{"formula": "ferroelectric orthorhombic hafnia", "case": "strontium dopant on a hafnium site, net spin 1 μB at charge +1 and 0 μB at charge 0", "xc": "DD-r2SCAN", "remark": "the same atoms are lower as another defect; from an extrapolated curve; such barriers missed their lab check, and real ones can be far lower", "hole capture barrier E_b (classical, CCD, initial charge state q = 0) [eV]": 0.00, "Marcus hole-capture barrier, q = 0 [eV]": 0.01}
{"formula": "otherwise H-covered 2×1 surface of 3C-SiC(001)", "case": "reaction C2H5* → H* + C2H4(g) (β-hydride elimination; the group's β H atom goes to the Si atom that bore the alkyl) at the two atoms of one dimer (Si-C2H5 and Si-H), 1.52 nm² cell", "xc": "r2SCAN+rVV10", "remark": "not checked against measurements; other bonds change too", "ΔE_rxn (separated products) [eV]": 3.06, "E_rxn, adsorbed final state, no desorption [eV]": 2.85, "desorption energy of the volatile product [eV]": 0.21}
{"formula": "a shorted capacitor of polar (Pca21) Hf0.5Zr0.5O2 (001) between Ti-ended TiN(111) electrodes", "case": "8 cation planes thick, ordered alloy, rock-salt TiN strained to fit the film, abrupt single-domain model, polarization counted from cubic fluorite, with Hf in place of all the outermost cations at its top interface, polarized away from the top interface", "xc": "PBEsol with a finer k-mesh on r2SCAN+rVV10 geometries", "remark": "the same calculation in HSE06 missed its lab check; the film became distorted at an interface", "n-type Schottky barrier with polarisation pointing away from the interface [eV]": 0.69, "n-type SBH (polarization into the interface) [eV]": 0.33, "depth of the valence-band maximum below the electrode Fermi level (P away from the interface) [eV]": 3.33, "hole injection barrier at the electrode to which the polarization points [eV]": 3.69}
{"formula": "(01-12) surface of α-AlF3 at its hexacoordinate site", "case": "ligand transfer F* + HCOOH → HCOO* + HF, which hands HCOO to a top Al atom (originally bonded to 6 F), 1.92 nm² cell", "xc": "r2SCAN+rVV10", "O···Al distance in the product between the atoms meant to bond [Å]": 3.29}
{"formula": "N absorbed interstitially beneath the Si-terminated (10-11) surface of hexagonal MoSi2", "case": "the most weakly bound atom of an adsorbed layer of 5.6 N atoms/nm² (4 per cell), with the others left on the surface, most stable site 2.15 to 4.3 Å deep", "xc": "rev-vdW-DF2", "remark": "the layer reconstructs the surface, and other reconstructions may be lower", "z(N) − z(top atoms of clean surface) [Å]": -2.52, "shortest d(N–Si) [Å]": 1.77, "shortest d(N–Mo) [Å]": 1.99, "nearest-neighbor N–N distance between this atom and the rest of the layer [Å]": 3.07, "net Bader charge of N [e]": -1.92}
{"formula": "amorphous oxide of In and Zn in the atomic ratio 1:5", "case": "O atom (bonded to 1 In and 3 Zn; 3.59 Å from the defect) at an O vacancy (charge +2; the missing O was bonded to 4 Zn; nearest metals Zn at 1.9 Å, Zn at 2.2 Å, Zn at 2.5 Å, Zn at 2.5 Å and Zn at 3.3 Å)", "xc": "HSE06 on r2SCAN geometries", "remark": "such values missed their lab check; a learned potential made the glass", "electric quadrupole coupling constant C_Q of the O-17 nucleus [MHz]": -2.31}
{"formula": "alpha-aluminum oxide", "case": "complex of a carbon dopant on an aluminum site and a silicon dopant on an aluminum site, charge +1, C3 symmetry, atom: the defect's C, with 3 O as neighbours", "xc": "r²SCAN", "highest local vibrational mode (LVM) frequency with only this atom allowed to move [cm-1]": 974, "second-highest vibrational wavenumber from the single-atom partial Hessian (all other atoms frozen) [cm-1]": 971, "Einstein-oscillator wavenumber ν̃_E for one atom vibrating along its axis of smallest force constant in an otherwise rigid lattice [cm-1]": 582}
{"formula": "a single W adatom on Ru(0001) with Pd in a quarter of its top layer", "xc": "r2SCAN+rVV10", "remark": "the added element's arrangement is assumed", "d_min(adatom–Ru) at the saddle point of the lowest-energy hopping path [Å]": 2.17, "perpendicular height at the transition state for the most favourable hop, referenced to the clean surface's highest atom [Å]": 1.57, "q_Bader(TS), lowest-barrier hop [e]": 0.55, "size of the adatom's Hirshfeld spin moment at the activated state of the easiest hop [μ_B]": 0.00}